w-Al0.67Sc0.33N with 2.08% of the anion sites occupied by C and 2.08% by O, zero stress, one Al32Sc16CN46O special quasirandom structure (SQS) by HSE06 (remark: the same calculation in r2SCAN+rVV10 missed its lab check) -> ε_∞ perpendicular to c 4.76, ε_∞,∥ 5.03
wurtzite GaN in P63mc, H_i–Be_Ga complex, charge 0, C3v symmetry, local vibrational mode: the 3rd highest of 5, in a phonon gap by r²SCAN (remark: its lab check passed, but had no case like this) -> harmonic frequency shift on replacing the defect's hydrogen with deuterium -5.5 cm^-1, harmonic isotopic frequency ratio ω_H/ω_D (D substituted for the H atom of the defect) 1.011, harmonic ¹⁴N → ¹⁵N isotope shift for an N atom 1.01 Å from the defect H atom -6.8 cm^-1
Cl at the Σ7 (21-30)[0001] symmetric tilt grain boundary in hcp Ru, most stable site, one solute atom per 0.61 nm² by r²SCAN -> d_min(Cl-Ru) at the Cl solute 2.24 Å, QTAIM charge of the Cl solute -0.55 e, Hirshfeld magnetic moment of the Cl solute 0.00 Bohr magnetons, chlorine solute atomic volume from Voronoi analysis 14.7 Å3
the gas-phase dissociative electron attachment e⁻ + InMe2(hfac) → InMe(hfac)⁻ + CH3, hfac: hexafluoroacetylacetonato by ωB97M-V//ωB97X-D3(BJ) (remark: not checked against measurements) -> 0 K thermochemical threshold energy 0.52 eV
the gas-phase reaction BF3(AsH3) → BF3 + AsH3 by ωB97M-V//PBE0-D3(BJ) (remark: this method missed its lab check; a ligand is only loosely held) -> bond-breaking enthalpy at 298 K 7.3 kJ/mol, Gibbs free energy change of the reaction at 298 K and 1 bar -23 kJ/mol, Gibbs free energy change of the reaction at 500 K and 1 bar -47 kJ/mol, Gibbs free energy change of the reaction at 700 K and 1 bar -71 kJ/mol
amorphous In-Zn-O with In:Zn = 5:1, In atom (neighbours O at 2.04, 2.08, 2.08 and 2.17 Å; nearest metal Zn at 3.04 Å; 2.03 Å from the defect) at an O vacancy (charge +1; the missing O was bonded to 3 In; nearest metals In at 1.8 Å, In at 2.0 Å, In at 2.2 Å, In at 3.6 Å and In at 3.6 Å) by r²SCAN (remark: a learned potential made the glass; this form is never the stable one in HSE06) -> spin-up minus spin-down s-electron count in the atomic PAW sphere 0.007 electrons, on-site p spin magnetisation within the PAW radius 0.011 electrons, atomic d spin population ρ_d within the PAW radius 0.012 electrons
BF(OH)⁻ formation through loss of neutral OH in DEA to gaseous BF(OH)2 by CCSD(T)//ωB97X-D3(BJ) (remark: not checked against measurements) -> 0 K thermochemical threshold energy 5.54 eV
AlH3 on Al/Co-terminated CoAl(110) by optB88-vdW//rev-vdW-DF2 (remark: the same calculation in rev-vdW-DF2 missed its lab check on binding energies) -> adsorption free energy in the harmonic approximation at 200 °C and 10 Pa -2.27 eV, adsorption free energy in the harmonic approximation at 300 °C and 10 Pa -2.04 eV, adsorption free energy in the harmonic approximation at 400 °C and 10 Pa -1.81 eV